crystal & space group & system & functional & remark & result \\
\hline
iridium monosilicide & Pnma & Al solute, rich limits set by the pure elements or spontaneous vacancies, ignoring other compounds & PBEsol on r2SCAN geometries & not checked against measurements & activation energy for interstitial diffusion at equilibrium under Ir-rich conditions, referenced to the most stable site 2.98 eV; activation energy for interstitial diffusion at equilibrium under Si-rich conditions, referenced to the most stable site 2.77 eV \\
Ta$_{4}$N$_{5}$ & I4/m & Ru solute, rich limits set by the pure elements or spontaneous vacancies, ignoring other compounds & PBEsol on r2SCAN geometries & not checked against measurements; this route is in doubt & activation energy for interstitial diffusion at equilibrium under Ta-rich conditions, referenced to the most stable site 5.69 eV; activation energy for interstitial diffusion at equilibrium under N-rich conditions, referenced to the most stable site 6.46 eV \\
MoC & P-6m2 & dissolved Si, rich limits set by the pure elements or spontaneous vacancies, ignoring other compounds & r2SCAN & not checked against measurements & activation energy for interstitial diffusion at equilibrium under Mo-rich conditions, referenced to the most stable site 4.18 eV; activation energy for interstitial diffusion at equilibrium under C-rich conditions, referenced to the most stable site 3.76 eV \\
ZrB2 & P6/mmm & dissolved Ti, rich limits set by the pure elements or spontaneous vacancies, ignoring other compounds & optB86b-vdW on r2SCAN geometries & not checked against measurements; may not be converged with the cell's size; this route is in doubt & activation energy for interstitial diffusion at equilibrium under Zr-rich conditions, referenced to the most stable site 11.28 eV; activation energy for interstitial diffusion at equilibrium under B-rich conditions, referenced to the most stable site 14.44 eV \\
V2N & P-31m & dissolved Au, rich limits set by the pure elements or spontaneous vacancies, ignoring other compounds & r2SCAN & not checked against measurements & activation energy for interstitial diffusion at equilibrium under V-rich conditions, referenced to the most stable site 4.12 eV; activation energy for interstitial diffusion at equilibrium under N-rich conditions, referenced to the most stable site 5.76 eV \\
niobium nitride & P$\bar{6}$m2 & Ta solute, rich limits set by the pure elements or spontaneous vacancies, ignoring other compounds & PBEsol on r2SCAN geometries & not checked against measurements; the whole cell distorts, so it may depend on the cell's size; this route is in doubt & activation energy for interstitial diffusion at equilibrium under Nb-rich conditions, referenced to the most stable site 14.11 eV; activation energy for interstitial diffusion at equilibrium under N-rich conditions, referenced to the most stable site 16.77 eV \\
Nb4N3 & I4/mmm & dissolved Na, rich limits set by the pure elements or spontaneous vacancies, ignoring other compounds & PBEsol on r2SCAN geometries & not checked against measurements & activation energy for interstitial diffusion at equilibrium under Nb-rich conditions, referenced to the most stable site 8.46 eV; activation energy for interstitial diffusion at equilibrium under N-rich conditions, referenced to the most stable site 10.49 eV \\
ruthenium monosilicide & Pm$\bar{3}$m & Cr solute, rich limits set by the pure elements or spontaneous vacancies, ignoring other compounds & optB86b-vdW on r2SCAN geometries & not checked against measurements; this route is in doubt & activation energy for interstitial diffusion at equilibrium under Ru-rich conditions, referenced to the most stable site 6.22 eV; activation energy for interstitial diffusion at equilibrium under Si-rich conditions, referenced to the most stable site 6.82 eV \\
palladium silicide & P$\bar{6}$2m & Mo solute, rich limits set by the pure elements or spontaneous vacancies, ignoring other compounds & RPBE on r2SCAN geometries & not checked against measurements; a lower, disordered structure isn't counted; this route is in doubt & activation energy for interstitial diffusion at equilibrium under Pd-rich conditions, referenced to the most stable site 2.59 eV; activation energy for interstitial diffusion at equilibrium under Si-rich conditions, referenced to the most stable site 3.20 eV \\